DFT (r2SCAN) predicts that Sr3Al (space group Cmcm) has a Drude plasma frequency of 2.45 eV, a √⟨v_F²⟩ of 4.35 ×10⁵ m/s, an interconnect figure of merit ρλ of 38.8 ×10⁻¹⁶ Ω m², a minimum plasma frequency of 1.53 eV, a largest intraband plasma frequency of 3.35 eV and a product of bulk resistivity and mean free path (ρ_0λ) along the optimal axis of 23.5 ×10⁻¹⁶ Ω m².
DFT (r2SCAN) predicts that GdFeSi (space group P4/nmm) has a Drude plasma frequency of 3.27 eV, a √⟨v_F²⟩ of 3.98 ×10⁵ m/s, an interconnect figure of merit ρλ of 19.1 ×10⁻¹⁶ Ω m², a minimum plasma frequency of 2.36 eV, a largest intraband plasma frequency of 3.64 eV and a product of bulk resistivity and mean free path (ρ_0λ) along the optimal axis of 15.6 ×10⁻¹⁶ Ω m².